Computed values

compound  case  method  remark  ΔE_TS relative to the clean surface (gas-phase reference for both) [eV]
reaction MoCp(CO)2(NO)* → Mo(CO)2(NO)* + (Cp)* on Mo(110) precovered with 11.4 O per nm²  periodic surface cell of 1.75 square nanometres  RPBE//rev-vdW-DF2  the layer has a lower arrangement that the search missed; the layer rearranges into a higher form than its reference, and a lower one may exist; the clean surface's value is doubtful  4.16